{"formula": "trigonal MgZn₅Se₄Te₂", "sg": "P31m", "xc": "r2SCAN+D3(BJ)", "atomic volume [Å^3/atom]": 24.8}
{"formula": "Sn3NbGa2N2", "sg": "P3m1", "xc": "HISS", "atomic volume [Å^3/atom]": 19.2}
{"formula": "NaMgIrH6", "sg": "F-43m", "xc": "DFT-PBEsol", "atomic volume [Å^3/atom]": 8.7}
{"formula": "RuPt2Al4", "sg": "R-3m", "case": "+1% uniaxial strain along [0001]", "xc": "HSE12s+SOC", "atomic volume [Å^3/atom]": 14.9}
{"formula": "orthorhombic In₄P₃Sb", "sg": "Amm2", "case": "biaxial ε∥ = +0.75%, (100) plane", "xc": "DFT (r2SCAN)", "atomic volume [Å^3/atom]": 28.3}
{"formula": "tetragonal BeHgS₂", "sg": "P4̄m2", "case": "uniaxial strain ∥ [001]: -0.75%", "xc": "vdW-DF3-opt2", "atomic volume [Å^3/atom]": 19.4}
{"formula": "B8 AlP", "xc": "DFT (LDA)", "atomic volume [Å^3/atom]": 15.7}
{"formula": "triclinic Ag₂Zn₂AlGaTe₆", "sg": "P1", "case": "at a pressure of 6 GPa", "xc": "DFT-PBEsol", "atomic volume [Å^3/atom]": 26.6}
{"formula": "tetragonal Mg₂NbPd₃", "sg": "P4/mmm", "case": "biaxial ε∥ = -1%, (100) plane", "xc": "MACE-MPA-0 (machine-learned potential)", "atomic volume [Å^3/atom]": 16.0}
{"formula": "tetragonal BiTe₃", "sg": "P4/mmm", "xc": "N12", "atomic volume [Å^3/atom]": 32.3}
{"formula": "LiSr2O6I", "sg": "R-3", "xc": "DFT (LDA)", "atomic volume [Å^3/atom]": 12.1}
{"formula": "rhombohedral InAl₃AsSb₃", "sg": "R3m", "xc": "hybrid DFT (HSE06)", "atomic volume [Å^3/atom]": 28.9}